The reaction N-H* + Hf(NMe2)4 → N-Hf(NMe2)3* + HNMe2 (Hf(NMe2)4 = tetrakis(dimethylamido)hafnium) at a full inhibitor layer of pivalic acid (bound by tBuCOOH + NH2* → C5H9O2* + NH3; 3.4 per nm²) on amorphous Si3N4 with surface densities of 4.3 NH2 and 4.3 NH per nm² (1.16 nm² slab cell, gas phase at 10 Pa) was studied in transition-state theory on optB88-vdW//r2SCAN+rVV10 (remark: not checked against measurements; from a constrained structure, not a true saddle; its edge-sharing tetrahedra may be unusually reactive; one patch of a glass that a learned potential made; the final products' energy is unknown; the slab has a lower form; with estimated vibrations), where its log10 of the net turnover frequency in s⁻¹ at 150 °C, neglecting competing reactions equals -112.9, its log10 of the net turnover frequency in s⁻¹ at 250 °C, neglecting competing reactions equals -92.6 and its log10 of the net turnover frequency in s⁻¹ at 350 °C, neglecting competing reactions equals -78.8.
F_i diffusion in TiSi (Pnma) (HF/H2 atmosphere with 1 bar of each gas, along the fastest direction [010], extrapolated from the dilute regime assuming no compound forms) was studied in r2SCAN + harmonic transition-state theory (remark: not checked against measurements), where its log₁₀ of the permeability Φ (atoms m⁻¹ s⁻¹) at 100 °C equals -23.1, its log₁₀ of the permeability Φ (atoms m⁻¹ s⁻¹) at 400 °C equals -5.0 and its log₁₀ of the permeability Φ (atoms m⁻¹ s⁻¹) at 800 °C equals 3.4.